According to LDA (VWN), tetragonal FeCu(1 1 0) in P4/mmm (d_slab = 7.0 Å) (remark: doubtful: it includes the strain energy of another functional's geometry) has a surface energy of 2.44 J/m2. At the PET-MAD-S 1.6 (machine-learned potential) level, monoclinic Sn2PbSi(0 1 0) in P2_1/m (d_slab = 6.7 Å) shows a surface energy of 0.69 J/m2. In experiments on InAs (F-43m), the surface energy is 0.43 J/m² (single crystal, (110) face, indentation). At the PET-OMat-S+D3(BJ) (machine-learned potential) level, the (0 0 1) surface of cubic indium(III) arsenide (InAs) in Pa-3 (d_slab = 3.7 Å) shows a surface energy of 0.47 J/m2. At the r2SCAN+rVV10 level, cubic HfCoSi(1 1 0) in F-43m (d_slab = 10.2 Å) (remark: doubtful: it includes the strain energy of another functional's geometry) shows a surface energy of 2.14 J/m2.